{"compound": "In3GaO6", "space_group": "R3", "system": "temperature: 900, bands: hse06, carriers: electrons, doping: 19", "method": "AMSET without the carriers' screening of phonons (r2SCAN's bands fitted to HSE06's, with spin-orbit coupling)", "thermoelectric power from AMSET for 10¹⁹ electrons/cm³ at 900 K [μV/K]": -231, "peak n-type thermoelectric power factor S²σ at 900 K from AMSET [μW/(cm K²)]": 2.9, "maximum n-type power factor along the best axis at 900 K (AMSET) [μW/(cm K²)]": 2.9, "best-to-worst-axis S²σ ratio at 900 K from AMSET, at the electron concentration that maximizes the best-axis S²σ": 1.0, "zT_max (n-type, 900 K, assumed κ_lat)": 0.21}
{"compound": "PbSb2Te4", "space_group": "R-3m", "system": "temperature: 900, carriers: electrons, doping: 19", "method": "AMSET, without screening, in r2SCAN with spin-orbit coupling", "thermoelectric power from AMSET for 10¹⁹ electrons/cm³ at 900 K [μV/K]": -120}
{"compound": "Cu2SiSe3", "space_group": "Cc", "method": "AMSET without the carriers' screening of phonons (r2SCAN's bands fitted to HSE06's, with spin-orbit coupling)", "thermoelectric power from AMSET for 10¹⁹ electrons/cm³ at 900 K [μV/K]": -242, "polar optical phonon scattering rate of electrons in the pure crystal at 900 K [per ps]": 41.4, "POP share of the total electron scattering rate at 900 K (pure crystal) [%]": 80, "n-type electrical conductivity from AMSET at a carrier density of 10¹⁹ cm⁻³ and T = 900 K [S/cm]": 118}
{"compound": "MgZnTeSe", "space_group": "Pca21", "system": "temperature: 900, bands: hse06, carriers: electrons, doping: 19", "method": "AMSET without the carriers' screening of phonons (r2SCAN's bands fitted to HSE06's, with spin-orbit coupling)", "thermoelectric power from AMSET for 10¹⁹ electrons/cm³ at 900 K [μV/K]": -217, "peak n-type thermoelectric power factor S²σ at 900 K from AMSET [μW/(cm K²)]": 4.9, "maximum n-type power factor along the best axis at 900 K (AMSET) [μW/(cm K²)]": 5.2, "best-to-worst-axis S²σ ratio at 900 K from AMSET, at the electron concentration that maximizes the best-axis S²σ": 1.1, "zT_max (n-type, 900 K, assumed κ_lat)": 0.34}
{"compound": "tetradymite (Bi2Te2S)", "method": "AMSET without the carriers' screening of phonons (r2SCAN's bands fitted to HSE06's, with spin-orbit coupling)", "thermoelectric power from AMSET for 10¹⁹ electrons/cm³ at 900 K [μV/K]": -137, "polar optical phonon scattering rate of electrons in the pure crystal at 900 K [per ps]": 115.4, "POP share of the total electron scattering rate at 900 K (pure crystal) [%]": 90, "n-type electrical conductivity from AMSET at a carrier density of 10¹⁹ cm⁻³ and T = 900 K [S/cm]": 186}
{"compound": "Mg5SeS4", "space_group": "R-3m", "system": "temperature: 900, bands: hse06, carriers: electrons, doping: 19", "method": "AMSET without the carriers' screening of phonons (r2SCAN's bands fitted to HSE06's, with spin-orbit coupling)", "thermoelectric power from AMSET for 10¹⁹ electrons/cm³ at 900 K [μV/K]": -385, "peak n-type thermoelectric power factor S²σ at 900 K from AMSET [μW/(cm K²)]": 8.4, "maximum n-type power factor along the best axis at 900 K (AMSET) [μW/(cm K²)]": 9.3, "best-to-worst-axis S²σ ratio at 900 K from AMSET, at the electron concentration that maximizes the best-axis S²σ": 1.5, "zT_max (n-type, 900 K, assumed κ_lat)": 0.52}